Zr2TiIr2RhIn3 (Amm2) | r2SCAN+SOC (remark: doubtful: it includes the strain energy of another functional's geometry) | E$_{mix}$ (ref. Zr$_3$Ir$_2$RhIn$_3$ and Ti$_3$Ir$_2$RhIn$_3$, both P$\bar{6}$2m) 13.82 meV/atom
InGaAl2P4 (I-4), Si substituting for Al (site 2 of 2), 1 in 10 | r2SCAN+rVV10 | substitutional energy 2.2 eV
RbCl$_3$ (R$\bar{3}$m, No. 166), fluorine at the chlorine position (F$_\text{Cl}$) (2-fold site), F doping level: 8.33% | PBE0 (remark: doubtful) | calculated largest energy gap near the Fermi level 3.791 eV
Cd$_4$HgS$_2$Se$_3$ (R3m, No. 160), (11$\bar{2}$0) surface, 6.4 Å thick | HSE06 | calculated band gap 2.2 eV
Ba$_2$Ca$_2$As$_2$O (I4/mmm, No. 139), germanium at the arsenic position (Ge$_\text{As}$), 1 out of 10 | PBEsol+SOC (remark: doubtful: the moment doesn't fit the electron count, so bands are partly filled on this k-mesh) | net spin magnetisation per cell 0.772 μB | largest atomic spin magnetic moment 0.164 μB | largest single-atom μ$_{orb}$ (magnitude) 0.003 μB
Hf3Zr2CN4 (C2/m), neutral Hf vacancy (site 1 of 2), 30-atom cell | HSE06 | DOS near E$_F$ (about ±0.4 eV) 0.194 states/eV per atom
NiCu$_3$ (P$\bar{6}$m2, No. 187) | PBEsol+SOC | magnetic moment per atom 0.0 Bohr magnetons per atom
UPtIn (P$\bar{6}$2m, No. 189) | PBEsol | average volume per atom 21 Å3/atom
V$_7$W$_2$Mo$_2$ (C2/m, No. 12), (100) surface, 10.8 Å thick | HSE06 | calculated band gap 0.0 eV
Ga$_3$BN$_2$P$_2$ (P3m1, No. 156), (11$\bar{2}$0) surface, 6.7 Å thick | HSE06 | EA 3.6 eV
WTiSiGe$_3$ (C2, No. 5) | r2SCAN+SOC | DOS near E$_F$ (about ±0.4 eV) 0.358 states/eV per atom
CsHgFCl$_2$ (P2$_1$/m, No. 11) | SevenNet-l3i5 (machine-learned potential) | formation energy from the elements -1.5 eV per atom
CrAl$_{12}$ (Im$\bar{3}$, No. 204), (001) surface, 7.5 Å thick | rMS-RPBEl (remark: doubtful) | spin polarization near the Fermi level 12.52 %
Mg$_4$TiSiO$_8$ (C2/m, No. 12), bismuth at the silicon position (Bi$_\text{Si}$), 1 out of 4 | r2SCAN | calculated largest energy gap near the Fermi level 1.339 eV | calculated energy gap between occupied and unoccupied states 0.411 eV
ZrCo$_3$Si$_2$ (C2/m, No. 12) | r2SCAN | DOS near E$_F$ (about ±0.4 eV) 0.629 states/eV per atom
VRh (Cmmm, No. 65), (100) surface, 17.3 Å thick | BEEF-vdW | DOS near E$_F$ (about ±0.2 eV) 1.131 states/eV per atom